Computed values

formula & case & method & remark & result \\
\hline
amorphous Al$_{2}$O$_{3}$ surface with F at an areal density of 7.2 atoms/nm² & Al atom (bonded to O and 2 C, and to F of the surface) of intact adsorbed AlMe2(OiPr), at a coverage of 0.90/nm² & r²SCAN+rVV10 & one small patch, and a learned potential made the glass; the surface is metastable, as it has a lower form; a bond of the surface opens & Al–O bond length 1.88 angstrom; Al–C bond length 1.95 angstrom; bond length between adsorbate Al and surface F 1.85 angstrom; height above the topmost non-hydrogen atom of the adsorbate-free surface 1.3 angstrom \\
GaN(10$\bar{1}$0) (clean surface) & Al atom (in C4H10AlO; bonded to O and C, and to 2 N and Ga of the surface) of reacted AlMe2(OiPr) (split into C4H10AlO (on Ga and N) and CH3 (on Ga)), at a coverage of 1.01/nm² & r²SCAN+rVV10 & other products may be lower & Al–O bond length 1.86 angstrom; Al–C bond length 1.95 angstrom; minimum Al–N bond distance to the substrate 1.89 angstrom; distance from Al to the farthest surface N atom bonded to it 2.13 angstrom; bond length between adsorbate Al and surface Ga 2.53 angstrom; height above the topmost non-hydrogen atom of the adsorbate-free surface 1.4 angstrom \\